With r²SCAN, we obtain for diffusion of the interstitial H along the Σ5 (210)[001] symmetric tilt grain boundary in rock-salt TiN (remark: not checked against measurements) a segregation energy from the same defect in bulk TiN (negative if bound) of -2.79 eV.